| Formula | Symmetry | Theory | Mean Bader charge (Rh) [e] | Mean Bader charge (Ir) [e] | Mean Bader charge (Pt) [e] |
|---|---|---|---|---|---|
| orthorhombic Rh₆IrPt₅ | Immm | r²SCAN | 0.17 | 0.00 | -0.21 |